First-principles data

Q: What does GGA-PBEsol give for Mg$_{4}$ZrSnO$_{8}$ (#10) ((001) in-plane biaxial strain of +4.5%)?
A: The energy relative to the unstrained cell is 34.11 meV/atom and the mean in-plane stress, positive in tension is 9.964 GPa.

Q: What does optB88-vdW give for LiInTe$_{2}$ (lithium indium telluride) (#160) ((0001) in-plane biaxial strain of -1%) (remark: doubtful: it includes the strain energy of another functional's geometry)?
A: The energy relative to the unstrained cell is 4.377 meV/atom.

Q: What does RPBE give for ordered Sn$_{1.5}$Ge$_{0.5}$C (#119) (under uniaxial strain of +1.5% in the [110] direction)?
A: The energy relative to the unstrained cell is 1.274 meV/atom and the uniaxial stress, positive in tension is 1.431 GPa.

Task: estimate the PET-OMAD-S (machine-learned potential) result for ZrSn$_{3}$S$_{6}$Te$_{2}$ (#8) (+3.6% equibiaxial strain in (001), other strain components zero).
Answer: energy relative to the unstrained cell 14.09 meV/atom and mean in-plane stress, positive in tension 2.211 GPa

Q: What does SevenNet-l3i5 (machine-learned potential) give for HfWN$_{2}$ (#174) (+2.4% equibiaxial strain in (0001), other strain components zero)?
A: The energy relative to the unstrained cell is 21.99 meV/atom and the mean in-plane stress, positive in tension is 11.72 GPa.

Q: What does LAK give for LiInO2 (R-3m) (+0.75% uniaxial strain along [0001])?
A: The energy relative to the unstrained cell is 0.185 meV/atom and the uniaxial stress, positive in tension is 0.875 GPa.

Q: What does GGA-PBEsol give for InGa$_{5}$Sc$_{2}$N$_{8}$ (#111) (+2% uniaxial deformation along [001], cell otherwise fixed)?
A: The energy relative to the unstrained cell is 3.532 meV/atom and the uniaxial stress, positive in tension is 4.516 GPa.

Task: estimate the MACE-MPA-0 (machine-learned potential) result for chalcopyrite cadmium germanium arsenide ((001) in-plane biaxial strain of -0.75%).
Answer: energy relative to the unstrained cell 0.579 meV/atom and mean in-plane stress, positive in tension -0.469 GPa

Q: What does DFT-LDA give for Al$_{4}$P$_{2}$AsSb (#25) (under uniaxial strain of +1% in the [010] direction)?
A: The energy relative to the unstrained cell is 0.763 meV/atom and the uniaxial stress, positive in tension is 1.085 GPa.

Task: estimate the PET-OMat-S+D3(BJ) (machine-learned potential) result for ZrGeTe (#129) (under uniaxial strain of +1.2% in the [001] direction).
Answer: energy relative to the unstrained cell 1.130 meV/atom and uniaxial stress, positive in tension 1.391 GPa

Q: What does PBE+D3(BJ) give for InN (indium(III) nitride) (#216) ((001) in-plane biaxial strain of -1%)?
A: The energy relative to the unstrained cell is 1.278 meV/atom and the mean in-plane stress, positive in tension is -1.309 GPa.

Q: What does GFN1-xTB (tight binding) give for ZrMoS$_{4}$ (#187) (+1.5% uniaxial deformation along [11$\bar{2}$0], cell otherwise fixed)?
A: The energy relative to the unstrained cell is 1.693 meV/atom and the uniaxial stress, positive in tension is 1.823 GPa.

Q: What does r2SCAN+rVV10 give for In$_{2}$AlAsSb$_{2}$ (#156) ((0001) in-plane biaxial strain of +2%)?
A: The energy relative to the unstrained cell is 8.077 meV/atom and the mean in-plane stress, positive in tension is 2.046 GPa.

Task: estimate the PET-OMAD-S (machine-learned potential) result for CoPdSbAs (#25) ((001) in-plane biaxial strain of +1.2%).
Answer: energy relative to the unstrained cell 2.241 meV/atom and mean in-plane stress, positive in tension 1.757 GPa

Q: What does PET-MAD-S 1.6 (machine-learned potential) give for HfZrAs$_{2}$P$_{2}$ (#6) (under uniaxial strain of +2.4% in the [100] direction)?
A: The energy relative to the unstrained cell is 4.982 meV/atom and the uniaxial stress, positive in tension is 3.682 GPa.

Task: estimate the Stillinger-Weber (force field) result for an ultrathin sheet of ordered W$_{0.5}$Mo$_{0.5}$S$_{2}$ (uniaxial strain ε$_{xx}$ = -2%, x ∥ shortest lattice vector).
Answer: energy relative to the unstrained cell 3.998 meV/atom and uniaxial stress, positive in tension -2.294 N/m

Q: What does DFT-LDA give for ordered Sn$_{0.5}$Si$_{0.5}$O$_{2}$ (#65) (-3% equibiaxial strain in (001), other strain components zero)?
A: The energy relative to the unstrained cell is 34.26 meV/atom and the mean in-plane stress, positive in tension is -20.38 GPa.

Q: What does MACE-MPA-0 (machine-learned potential) give for Fe$_{2}$Pt$_{3}$Ni$_{3}$ (#12) ((001) in-plane biaxial strain of +1%)?
A: The energy relative to the unstrained cell is 2.768 meV/atom and the mean in-plane stress, positive in tension is 3.296 GPa.

Q: What does r²SCAN give for BaSrTiPbO$_{6}$ (#25) (+2.4% equibiaxial strain in (001), other strain components zero)?
A: The energy relative to the unstrained cell is 16.13 meV/atom and the mean in-plane stress, positive in tension is 7.143 GPa.

Q: What does DFT-LDA give for In6As5N (P31m) (+1.2% biaxial strain in the (0001) plane)?
A: The energy relative to the unstrained cell is 3.054 meV/atom and the mean in-plane stress, positive in tension is 1.589 GPa.

Q: What does PET-MAD-S 1.6 (machine-learned potential) give for ordered Zr$_{0.25}$Ti$_{0.75}$Si (#9) ((001) in-plane biaxial strain of -0.75%)?
A: The energy relative to the unstrained cell is 1.664 meV/atom and the mean in-plane stress, positive in tension is -2.292 GPa.

Q: What does r2SCAN+D3(BJ)-ATM give for WS$_{2}$ (tungsten disulphide) (#194) ((0001) in-plane biaxial strain of +1.2%)?
A: The energy relative to the unstrained cell is 4.933 meV/atom and the mean in-plane stress, positive in tension is 3.554 GPa.

Task: estimate the MACE-MPA-0+D3(BJ) (machine-learned potential) result for HfZrTi$_{2}$O$_{8}$ (#6) ((001) in-plane biaxial strain of +1%).
Answer: energy relative to the unstrained cell 1.975 meV/atom and mean in-plane stress, positive in tension 2.746 GPa

Task: estimate the DFT-LDA result for Ga$_{4}$Te$_{2}$SeS (#156) ((0001) in-plane biaxial strain of -1.2%).
Answer: energy relative to the unstrained cell 2.366 meV/atom and mean in-plane stress, positive in tension -1.269 GPa